Computed values

r2SCANh predicts that Ca3S2Se [P-3m1, trigonal] (-2.4% equibiaxial strain in (10-10)) has a calculated direct gap E_g,dir of 3.807 eV.

SOGGA predicts that Mg3AlGaO6 [R3m, rhombohedral] (remark: doubtful: it includes the strain energy of another functional's geometry) has a formation energy of -2.48 eV per atom.

rVV10 predicts that vulcanite cupric telluride [Pmmn, orthorhombic] has a mean carrier speed at the Fermi energy of 6.648 10⁵ m/s.

RS-DDH gives NaZnIrH6 [F-43m] a calculated direct gap E_g,dir of 5.035 eV.